At the r2SCAN level, Ir2RbF11 (Ibam) shows a field gradient Vzz (Ir) of 2.10 ×10²¹ V/m² and a field gradient's asymmetry (Ir) of 0.22.
According to r2SCAN, Y2ScAl (P4mm) has a field gradient Vzz (Sc) of 0.20 ×10²¹ V/m², a field gradient's asymmetry (Sc) of 0.24, a quadrupole coupling size (Sc) of 1.08 MHz, a highest NQR line (Sc) of 0.230 MHz, a field gradient Vzz (Al) of -1.69 ×10²¹ V/m² and a field gradient's asymmetry (Al) of 0.09.
At the r2SCAN+rVV10 level, Bi4Au2YLa (P4mm) shows a field gradient Vzz (Au) of -4.16 ×10²¹ V/m², a field gradient's asymmetry (Au) of 0.43, a quadrupole coupling size (Au) of 55.1 MHz and a highest NQR line (Au) of 28.4 MHz.
At the r2SCAN level, IrHfCaO6 (P-31c) shows a field gradient Vzz (Hf) of 13.9 ×10²¹ V/m².
At the r2SCAN+rVV10 level, OsGd4Cl4 (C2/c) shows a field gradient Vzz (Os) of 14.4 ×10²¹ V/m², a field gradient's asymmetry (Os) of 0.12, a quadrupole coupling size (Os) of 300 MHz and a highest NQR line (Os) of 150 MHz.
According to r2SCAN, PtRuScY (P4mm) has a field gradient Vzz (Pt) of -18.0 ×10²¹ V/m² and a field gradient's asymmetry (Pt) of 0.00.
At the r2SCAN level, AuRh6Sc5 (Immm) shows a field gradient Vzz (Au) of 3.70 ×10²¹ V/m², a field gradient's asymmetry (Au) of 0.51, a quadrupole coupling size (Au) of 49.0 MHz and a highest NQR line (Au) of 25.5 MHz.
According to r2SCAN, Ga5Ir2Y (Immm) has a field gradient Vzz (Ir) of 13.8 ×10²¹ V/m², a field gradient's asymmetry (Ir) of 0.63, a quadrupole coupling size (Ir) of 273 MHz and a highest NQR line (Ir) of 145 MHz.
According to r2SCAN, Pt2Pd9Sb (P4/mmm) has a field gradient Vzz (Pt) of -2.50 ×10²¹ V/m² and a field gradient's asymmetry (Pt) of 0.00.
At the r2SCAN level, Ir3CaGe7 (R-3c) shows a field gradient Vzz (Ir) of 6.76 ×10²¹ V/m² and a field gradient's asymmetry (Ir) of 0.65.
According to r2SCAN, Au2La4O (Cmce) has a field gradient Vzz (Au) of 31.4 ×10²¹ V/m², a field gradient's asymmetry (Au) of 0.63, a quadrupole coupling size (Au) of 415 MHz and a highest NQR line (Au) of 221 MHz.
At the r2SCAN+rVV10 level, TcHgO4F (C2/m) shows a field gradient Vzz (Hg) of -31.1 ×10²¹ V/m², a field gradient's asymmetry (Hg) of 0.32, a quadrupole coupling size (Hg) of 291 MHz, a highest NQR line (Hg) of 148 MHz and a field gradient's asymmetry (Tc) of 0.23.
At the r2SCAN level, PtRhFe2 (Pmmm) shows a field gradient Vzz (Pt) of 7.95 ×10²¹ V/m² and a field gradient's asymmetry (Pt) of 0.55.
According to r2SCAN, AuBaGe (P-6m2) has a field gradient Vzz (Au) of 29.7 ×10²¹ V/m² and a field gradient's asymmetry (Au) of 0.00.
According to r2SCAN, OsYb2B6 (Pbam) has a field gradient Vzz (Os) of 6.80 ×10²¹ V/m², a field gradient's asymmetry (Os) of 0.87, a quadrupole coupling size (Os) of 142 MHz and a highest NQR line (Os) of 79.2 MHz.
At the r2SCAN level, Al2Pt6Ca3 (Im-3m) shows a field gradient Vzz (Ca) of 4.56 ×10²¹ V/m², a field gradient's asymmetry (Ca) of 0.00, a quadrupole coupling size (Ca) of 4.50 MHz, a highest NQR line (Ca) of 0.965 MHz, a field gradient Vzz (Pt) of 32.3 ×10²¹ V/m² and a field gradient's asymmetry (Pt) of 0.21.